Calculated properties

PET-OMAD-S (machine-learned potential) gives scandium palladium arsenide (ScPd₄As₂) (space group P4₂/mnm) a formation enthalpy of -0.63 eV per atom. When Cu0.4Au0.6 (alloy) is measured, the mean surface energy is 0.91 J/m² (1123 K). SevenNet-0 (machine-learned potential) predicts that a (001)-oriented surface of Au₃Cu₂ intermetallic (space group Immm) (22.5-Å-thick slab) has a γ_surf of 0.84 J/m2. MACE-MPA-0 (machine-learned potential) predicts that Sc4Ga2Ge3O15 (space group Cc) has a formation enthalpy of -2.64 eV per atom. r2SCAN+D3(BJ) predicts that a neutral Cd interstitial (Cdᵢ) in ordered CdS₀.₂₅Se₀.₇₅ (space group Pm) (32-atom host supercell) has a M_tot per cell of 0.000 μ_B and a largest local spin magnetic moment μ_spin of 0.000 μ_B. DFT (r2SCAN) predicts that a neutral Sc vacancy in ScHfZr2N4 (space group P2/m) (32-atom cell, from the pure elements) has a formation energy E_f of 3.64 eV. DFT-PBEsol gives hafnium vanadium oxide (HfVO₄) (space group P2₁/c) a longitudinal wave speed cL in a polycrystal of 6.006 km s⁻¹, a shear sound speed (polycrystalline) of 2.531 km s⁻¹ and an elastic Debye temperature θD of 392.3 K. DFT-PBEsol gives Sr₂Ca₆Ir intermetallic (space group Fm3̄m) a formation enthalpy of -0.13 eV per atom. HSE12s predicts that the (11-20) surface of Rh2Sn3 (space group P63/mmc) (8.3 Å film) has a calculated VBM–CBM gap of 0.00 eV. DFT (r2SCAN) gives the B1 plutonium monoantimonide(110) surface (10.9-Å-thick slab) (remark: doubtful: the cell isn't fully relaxed) a γ_surf of 1.01 J/m2. Experimentally, CdTe (F-43m) has an ionisation energy of 5.7 eV. DFT-PBEsol predicts that a (010)-oriented surface of cadmium telluride (CdTe) (space group Pbca) (9.2-Å-thick slab) has an ionization potential of 5.43 eV. PBEsol+DMFT gives a (001) film of CoNi2Al2 (about 7 Å thick (on the ordered crystal's own axes), with Cu for the outermost Ni) a largest long-lived d-shell local moment in the paramagnetic state of 0.241 μ_B, an instantaneous d-shell moment (maximum over sites) of 1.322 μ_B and a mass enhancement factor of 1.358. OFR2 gives Ir₂MgAl intermetallic (space group P4/mmm) an average volume per atom of 13.8 Å³ per atom. MACE-MPA-0 (machine-learned potential) predicts that a substitutional W impurity at the Zr site (WZr) in ZrZn₃ intermetallic (space group Pm3̄m) (substitution level 1/8) has a substitution energy E_sub of 1.49 eV. DFT (r2SCAN) predicts that a substitutional As impurity at the Si site (AsSi) in manganese cobalt silicide (Mn₃Co₄Si) (space group I4/mmm) (substitution level 1/4) has a DOS within ~0.4 eV of EF of 0.553 states/eV per atom, a spin polarization ratio near the Fermi energy of 65.89 %, a M_tot per cell of 53 μ_B and a largest local spin magnetic moment μ_spin of 3.262 μ_B. DFT (r2SCAN) gives Sc2NiAl4Si2 (space group I4/mmm) an average volume per atom of 16.5 Å³ per atom. hybrid DFT (HSE06) gives a two-dimensional (2D) nanosheet of MoSeTe (space group P6₃mc) (2-layer) (remark: doubtful) a conduction band minimum below the vacuum level of 4.84 eV. vdW-DF3-opt1 predicts that a (010)-oriented surface of silver zinc indium telluride (AgZnInTe₃) (space group Cm) (4.5-Å-thick slab) (remark: doubtful: it includes the strain energy of another functional's geometry) has a γ_surf of 0.32 J/m2. hybrid DFT (HSE06) gives RuCuGa₂ intermetallic (space group P4/mmm) (remark: doubtful: it includes the strain energy of another functional's geometry) a formation enthalpy of -0.33 eV per atom. BEEF-vdW predicts that Ti2PdGe2 (space group P4/mbm) has a DOS within ~0.4 eV of EF of 0.745 states/eV per atom. hybrid DFT (HSE06) predicts that a neutral Ga-on-Sn antisite in Y3NiGa3Sn2 (space group P31m) (27-atom cell, from the pure elements) (remark: doubtful: it includes the strain energy of another functional's geometry) has a formation energy E_f of -0.08 eV. DFT (r2SCAN) predicts that Cu substituting for Co in CoNiSi4 (space group Pmmn) (1 in 4) has a DOS within ~0.4 eV of EF of 0.173 states/eV per atom. DFT (r2SCAN) predicts that the ordered Cd₀.₈Zn₀.₂S₀.₈Te₀.₂(112̄0) surface (space group R3m) (4.1-Å-thick slab) has a calculated minimum direct band gap of 2.588 eV. PET-OMAD-S (machine-learned potential) predicts that Ba6Sr8Ca (space group R-3) has a formation enthalpy of 0.04 eV per atom. DFT (r2SCAN) predicts that a (110)-oriented surface of gold silicide (Au₄Si) (space group I4̄2m) (12.0-Å-thick slab) has an avg. NN distance rNN of 2.456 Å, a film thickness t from the outermost nuclear positions of 10.90 Å and a shortest interatomic distance of 2.396 Å.